With HSE06 (relaxed in HSE06), we obtain for a substitutional chlorine impurity (Cl_O) in amorphous In-Ga-Zn-O of composition In:Ga:Zn = 1:1:2 (former O site (originally 3 × Zn at 1.93/2.01/2.11 Å, 1 × In at 2.08 Å)) (remark: a learned potential made the glass; not checked against measurements; one site in one model; includes a lasting rearrangement of the glass) a reaction energy ΔE for V_O (charge 0) + ½Cl2 → filled site (charge +1) with E_F at the conduction band minimum (negative if favourable) of -1.48 eV. Calculations on one impact of a neutral 25 eV Ne atom on chlorine-terminated Si0.5Ge0.5 (100) in the 2×1 reconstruction with singly capped dimer atoms (incidence normal to the surface, impact site 0.1 Å from the uppermost Si atom, passing 0.64 Å from Cl sitting 1.9 Å above the top and 0.10 Å from Si sitting at the top, target at 0 K) with r2SCAN (remark: not checked against measurements; one trajectory, not a mean) yield an E(relaxed slab) + E(departed species at rest) − E(initial slab) − E(free projectile) of 3.86 eV. Calculations on the reaction HF(g) → HF(surface, split or whole) on Ge(111)-H surface (one H on each top Ge atom) at an adsorbed HF coverage of 1.6 per nm² (1.25 nm² surface cell) with HSE06//r²SCAN+rVV10 (remark: r2SCAN+rVV10 missed its lab check on metals; a rebuilt layer, which a real surface needn't reach) yield an average ΔE of reaction over the coverage range from zero to the present coverage of 0.07 eV and an average reaction energy from 0.8 per nm² to this coverage of -0.35 eV. With PBEsol on r²SCAN geometries, we obtain for Sb migration by the vacancy mechanism in MoSi2 (space group I4/mmm) (on Si's site, paired with a vacancy of Si) (remark: the same calculation in r2SCAN missed its lab check; may not be converged with the cell's size) an activation energy of diffusion at a fixed vacancy concentration of 0.07 eV. With r2SCAN, we obtain for Ce-doped t-Hf0.5Zr0.5O2 (P42/nmc, 12.5% Ce on cation sites) (polar-phase (111) in-plane lattice, ε_∥ = -2%, this phase in its lowest-energy epitaxial orientation, single quasirandom Hf14Zr14Ce4O64 supercell) (remark: the same calculation in r2SCAN+rVV10 missed its lab check; the tetragonal cell is distorted, and is tetragonal only on average) a relative energy with respect to the ferroelectric Pca2_1 film of 9.2 meV per formula unit. Calculations on a Zn atom (neighbours O at 1.92, 1.93 and 2.06 Å; H at 1.65 Å; nearest metal Zn at 2.92 Å; 1.65 Å from the defect) at interstitial H (charge -1; as H on metal; nearest metals Zn at 1.6 Å, Ga at 1.8 Å, Ga at 2.6 Å, Ga at 3.2 Å and In at 3.2 Å) in amorphous multicomponent oxide with In, Ga and Zn cations in a mole ratio of 1:2:1 with HSE06 on r²SCAN geometries (remark: such values missed their lab check; a learned potential made the glass; usually not the lowest form at this charge; includes a lasting rearrangement of the glass) yield a C_Q (e²qQ/h) of ⁶⁷Zn of 28.8 MHz and a η (EFG) of 0.64. Calculations on the reaction Pt(CH3)2(CO)2(g) + 3 O3(g) → Pt(s) + 5/2 CO2(g) + 3 O2(g) + 3/2 CH4(g) with CCSD(T) with measured sublimation enthalpies yield a change in enthalpy on reaction, ΔH, at 298 K of -13.50 eV. With r²SCAN+rVV10, we obtain for the band of the rock of CH3 bonded to N (the highest in wavenumber of 4 such; one mode per cell) at the reacting site before the step NMe2* → MeN=CH2* + H* (earlier: NMe2 is adsorbed alone) on adsorbate-free Mo(110) (cell area 1.1 nm²) (remark: not checked against measurements) an IR intensity per cell from the dynamic dipole normal to the surface of 5.9 km/mol. With PBEsol, we obtain for B at the (20-21)[1-210] symmetric tilt grain boundary in hcp Ru (1.39 solute atoms per nm²) (remark: the same calculation in r2SCAN missed its lab check) a segregation energy at the most stable site, relative to the most stable site in bulk Ru (negative = bound) of -1.63 eV. Calculations on the gas-phase ion-pair formation e⁻ + Y(OH)(OEt)2 → Y(OEt)2⁺ + OH⁻ + e⁻ with ωB97M-V//ωB97X-D3(BJ) (remark: not checked against measurements) yield a thermodynamic threshold energy at 0 K of 8.95 eV. Calculations on Ir(CH2CHCH2)3 on Ir(111) with 5.6 preadsorbed CO per nm² (surface cell area 1.61 nm²) with rev-vdW-DF2 (remark: this method missed its lab check on clean surfaces) yield an E_ad (negative = bound) of -1.25 eV. Calculations on F_O-Ge_Y in bixbyite yttrium oxide (lowest-energy configuration for each charge state) with HSE06 (remark: its two charges lie on unlike sites or axes; not checked against measurements) yield an E(0/-1) - E_VBM of 4.73 eV, a pressure dependence of the (0/-1) level above E_V, d(E_T − E_V)/dP of 16 meV/GPa and a d(E_C − E_T)/dp, 0/-1 level of 13 meV/GPa. Calculations on a surface Rh atom (bonded to 9 Rh, and to Ti of the adsorbate; level with the adsorbate-free surface's top heavy atom) beside intact adsorbed Ti(OMe)4 on adsorbate-free Rh(111) (surface coverage 1.01 nm⁻²) with r²SCAN ΔSCF on r²SCAN+rVV10 geometries (remark: its lab check passed, but had no case like this) yield a Rh 3d5/2 core-level binding energy (CLBE, Fermi-level reference, aligned to one measured peak) of 306.98 eV, a ΔE_B(Rh 3d5/2) relative to the substrate line of -0.24 eV, an initial-state term of ΔE_B(Rh 3d5/2) relative to the substrate line of -0.53 eV and a relaxation contribution to the Rh 3d5/2 chemical shift with respect to the substrate peak of 0.29 eV. With ωB97M-V//r²SCAN+rVV10, we obtain for the reaction ScBr* + F* + SiBr4(g) → ScBr2* + SiFBr3(g) at a top Sc atom (originally bonded to 6 F) on ScF3(100) surface at a six-coordinate site (1.62 nm² surface cell) (remark: not checked against measurements) a ΔE of ligand uptake of -0.55 eV. With ωB97X-D3(BJ), we obtain for gaseous TaH2(NH2NH)Cp2 a μ of 3.73 D. Calculations on an O atom (bonded to 1 In and 2 Ga; 3.86 Å from the defect) at an O vacancy holding two H (charge +2; as one H on metal and a hydroxyl; the missing O was bonded to 1 In and 2 Ga; nearest metals Ga at 1.8 Å, Ga at 2.0 Å, In at 2.6 Å, In at 3.3 Å and In at 3.3 Å) in amorphous In-Ga oxide (In:Ga = 2:1) with r2SCAN (remark: such values missed their lab check; a learned potential made the glass; includes a lasting rearrangement of the glass) yield a ¹⁷O C_Q of 5.69 MHz and a η (EFG) of 0.48. Calculations on B3-type GaN with cation-site occupancies of 16.7% Ca and 16.7% Sn (stress-free, Ga32Ca8Sn8N48 SQS supercell, one configuration) with HSE06 on r²SCAN+rVV10 geometries (remark: this method missed its lab check) yield a calculated energy band gap (counting any defect levels) of 1.71 eV. Calculations on H_i point defect near the interface of a-La2O3 on a-HfO2 (3.8 Å from interface 1 in a-HfO2, bonded to 1 O for q = +1 and to 2 Hf + 2 La for q = -1) with TASK (remark: one site in one model; a metastable level in HSE06; its depth differs with its charge; the same calculation in HSE06 missed its lab check) yield an ε(+1/0) − E_VBM, a-La2O3 of 4.60 eV and an ε(0/-1) − E_VBM, a-La2O3 of 0.32 eV. With optB88-vdW on rev-vdW-DF2 geometries, we obtain for an ordered monolayer of the alcohol C18H38O (R-OH → RO* + H*, R = octadecyl, H* on a surface anion) on clean MgO(100) surface (Γ = 3.25 molecules nm⁻², 2/cell) (remark: this kind of calculation missed its lab check; such changes were mostly too negative; protons moved, so the layer isn't quite the equation's product) a ΔΦ (vacuum level shift, no band bending) of 0.01 eV. Calculations on nickel interstitial in amorphous Nb2O5 (charge state +3, averaged over the lowest-energy site in each cell) with r2SCAN (remark: this method missed its lab check; a learned potential made the glass) yield a nearest-neighbor distance of Ni of 1.81 angstrom. Calculations on substitutional Ta on the Nb site in amorphous Ni60Nb40 (averaged over sites) with PBEsol on r²SCAN geometries (remark: the same calculation in r2SCAN missed its lab check; a learned potential made the glass; only 2 sites gave a value; sites were chosen for an easy hop of the host's atom) yield an excess activation energy of vacancy-mediated hopping over Nb's own (hop barrier difference less vacancy binding) of 0.10 eV. Calculations on a Ga atom (with a share of the trapped electrons; neighbours O at 1.90, 1.91 and 1.92 Å; nearest metal In at 2.63 Å; 1.53 Å from the defect) at an O vacancy with one H 2.8 Å away (charge -1; as H on metal; the missing O was bonded to 1 In, 1 Ga and 2 Zn; the metals nearest to the vacant site are Ga at 1.5 Å, In at 1.8 Å, Zn at 2.7 Å, Zn at 2.9 Å and Zn at 3.0 Å) in amorphous In-Ga-Zn oxide (In:Ga:Zn = 3:1:2) with LAK on r²SCAN geometries (remark: such values missed their lab check; a learned potential made the glass; it may ionize in a larger cell; metals trap two of the electrons, and in HSE06 such forms are almost never as stable as charge +1) yield a ⁷¹Ga QCC (C_Q) of -24.0 MHz and a η (EFG) of 0.55. With LDA on r²SCAN+rVV10 geometries, we obtain for a free-standing (100) film of 6 cation layers cut from cubic (Fm-3m) HfO2 (with 1 H2O taken up on each face per 25 Å² cell) (remark: the same calculation in r2SCAN+rVV10 missed its lab check; the film left that phase as it relaxed, and what it became depends on the search; the bare film was held to its symmetry) a mean H2O uptake energy per molecule, relative to the adsorbate-free film (negative if downhill) of -4.462 eV. Calculations on C diffusion along the coincidence interface of Cu(111) with Si-terminated 3C-SiC(111) (surface cell ratio 13:9, misorientation 13.9°, ε1 = -1.4% and ε2 = -1.4% in SiC) with r2SCAN (remark: this method missed its lab check; an idealized interface) yield a relative energy of substitutional C, referenced to the most stable C state there of 0.37 eV and an energy of the C interstitial relative to the lowest-energy C configuration there of 0.00 eV. With DD-PBE0, we obtain for interstitial Cl in amorphous Ga-Zn oxide (Ga:Zn = 5:1) (at a site where it rests at charge -1 as a chloride ion, with Cl bonded to Zn at 2.24 Å, Zn at 2.45 Å, Fermi level at the conduction band minimum, against ½Cl2) (remark: a learned potential made the glass; not checked against measurements; one site in one model; includes a lasting rearrangement of the glass) a formation energy in charge state -1 of -1.83 eV. With r²SCAN molecular dynamics, we obtain for a recoiling Ga atom in GaP (space group F-43m) (bonded to 4 P, 144-atom cell at 0 K, kicked about 3° off [100], 53° from pointing at a bonded neighbour, on a line that passes 1.8 Å from the P atom 4.2 Å ahead) a maximum kinetic energy of any atom other than the PKA at a recoil energy of 6.91 eV of 0.9 eV, a maximum kinetic energy of any atom other than the PKA at a recoil energy of 8.29 eV of 0.8 eV, a maximum kinetic energy of any atom other than the PKA at a recoil energy of 9.95 eV of 0.8 eV, a maximum kinetic energy of any atom other than the PKA at a recoil energy of 11.9 eV of 0.9 eV, a maximum kinetic energy of any atom other than the PKA at a recoil energy of 14.3 eV of 1.0 eV and a maximum kinetic energy of any atom other than the PKA at a recoil energy of 17.2 eV of 2.4 eV. With HSE06, we obtain for Al_Si-C_i in 4H-silicon carbide (lowest-energy configuration for each charge state) (remark: not checked against measurements) a minimum principal component of the elastic dipole tensor for q = 0 (positive = expansive) of 12.1 eV, a median of the three elastic dipole tensor eigenvalues for the defect with charge 0 (positive when the crystal tends to expand) of 14.8 eV and a P_1 in the 0 charge state (elastic dipole principal values ordered P_1 ≥ P_2 ≥ P_3, positive for dilatation of the crystal) of 33.8 eV. Calculations on Si–H oxidation in SiH(SiH3)F–H (Si cluster model) by H2O2(aq) (extra explicit H2O: 3, etchant: 1 mol/L, reaction type: multistep oxidation) with LC-ωPBE-D3(BJ)/SMD//B3LYP-D4 (remark: this method missed its lab check) yield a ΔG‡ at 25 °C (maximum rise in G from the reactants or any prior minimum) of 130.6 kJ mol⁻¹ and a log10(k_Eyring/s⁻¹) per bond at 25 °C with 1 mol/L etchant of -10.1. Calculations on a short-circuited W(110)/HfO2(001)/W(110) capacitor with a polar Pca2_1 film (8 cation planes thick, bcc W strained to fit the film, abrupt single-domain model, polarization counted from cubic fluorite, with 1/2 O added for each outermost cation at its top interface, polarized away from the top interface, at the interface that the polarization points toward) with r²SCAN+rVV10 (remark: not checked against measurements) yield an interlayer spacing between the last cation layer of the film and the first electrode layer of 2.55 angstrom, a buckling of the first electrode layer of 0.35 angstrom, a total Bader charge in the interface-side half of the electrode slab of -0.11 e/nm², a mean O Bader charge (outermost O sites of the film) of -1.26 e and a signed distance from the film's outermost cation plane to its outermost oxygen atom (outward positive) of 0.86 angstrom. Calculations on the gas-phase dissociative ionization e⁻ + Ni(OH)(hfac) → Ni(OH)⁺ + hfac + 2 e⁻ (hfac: hexafluoroacetylacetonato) with ωB97M-V//ωB97X-D3(BJ) (remark: not checked against measurements) yield a thermodynamic threshold energy at 0 K of 12.68 eV. With HSE06 ΔSCF on r²SCAN geometries, we obtain for a Ga atom (neighbours O at 1.82, 1.83, 1.84 and 1.90 Å; nearest metal In at 3.28 Å) in amorphous multicomponent oxide with In, Ga and Zn cations in a mole ratio of 10:1:1 (defect-free quenched configuration #5) (remark: not checked against measurements; a learned potential made the glass) a Ga 2p chemical shift in binding energy, referenced to the average of all Ga sites in the defect-free film of -0.34 eV. With optB88-vdW//rev-vdW-DF2, we obtain for H atom transfer from adsorbed CHNH to the Al-terminated Ni2Al3(10-11) surface, leaving CNH* (remark: not checked against measurements) an energy of reaction with all species adsorbed separately of 0.84 eV.